DFT results

PBEsol predicts that the (010) face of CsY3Ge5 in Cmcm, no. 63 has a surface energy per unit area of 0.26 J m-2.
r2SCAN+rVV10 predicts that AlB2 in P6/mmm, no. 191 has a formation energy of -0.05 eV atom⁻¹. Experiment gives AlB2 (P6/mmm) a formation enthalpy of -16 kcal/mol, or -0.231 eV/atom (298 K).